GGA-PBEsol gives the Σ5 (310)[001] symmetric tilt grain boundary in diamond-cubic Si (remark: from thin grains and few k-points, so it can be tenths of an eV off) a highest occupied level relative to the bulk valence band maximum of -0.22 eV and a lowest empty level relative to the bulk conduction band minimum of 0.13 eV.